With optB88-vdW//rev-vdW-DF2, we obtain for the reaction Mo(acac)3(g) + 9/2 O2(g) → Mo(s) + 15 CO(g) + 21/2 H2(g) (acac: acetylacetonate) (remark: this method missed its lab check, putting depositions too far uphill) an electronic contribution to the reaction energy of 3.16 eV, a ΔG at 200 °C with each gas at 1 bar of -13.43 eV, a ΔG at 300 °C with each gas at 1 bar of -16.29 eV and a ΔG at 400 °C with each gas at 1 bar of -19.15 eV.
With rev-vdW-DF2, we obtain for the reaction Rh(acac)3(g) + 3/2 H2(g) → Rh(s) + 3 CH3CCH(g) + 3 CH2CO(g) + 3 H2O(g) (acac: acetylacetonate) (remark: this method missed its lab check, putting depositions too far uphill) an electronic contribution to the reaction energy of 9.37 eV, a ΔG at 200 °C with each gas at 1 bar of 3.27 eV, a ΔG at 300 °C with each gas at 1 bar of 2.10 eV and a ΔG at 400 °C with each gas at 1 bar of 0.95 eV.
Calculations on the reaction Ru(PhEt)(chd)(g) + 11 O2(g) → Ru(s) + C6H6(g) + 8 CO2(g) + 6 H2O(g) (PhEt: ethylbenzene, chd: 1,3-cyclohexadiene) with RPBE//rev-vdW-DF2 (remark: this method missed its lab check, putting depositions too far uphill) yield an electronic contribution to the reaction energy of -45.66 eV, a ΔG at 200 °C with each gas at 1 bar of -47.38 eV, a ΔG at 300 °C with each gas at 1 bar of -47.78 eV and a ΔG at 400 °C with each gas at 1 bar of -48.19 eV.